Cd2F4Pb2S3Sr(001) surface [C2, no. 5] by r²SCAN => surface energy per unit area 0.41 J/m²
TlLaO3 [P3m1] by r²SCAN => density 8.55 g/cm^3, energy relative to competing phases 120 meV atom⁻¹, cohesion energy 5.06 eV per atom
CdHg2S4Zn [P2221, no. 17] by r²SCAN => average volume per atom 24.1 Å³/atom
Ca12Al14O33 [P1] by r²SCAN => average volume per atom 14.6 Å³/atom
Y2InN [Cmcm] by r²SCAN (remark: the magnetic order is undecided) => total magnetic moment per atom 0.15 μB/atom
AgCaHgO4Sc [P2/m, no. 10] by HSE06 => theoretical energy gap 3.16 eV
C2CaTh3 [I4/mmm, no. 139] by r²SCAN => total magnetic moment per atom 0.00 μB/atom
Sr2Cu2CoO2S2 [I4/mmm] by r²SCAN => shear modulus G 45 GPa, modulus of elasticity in tension 115 GPa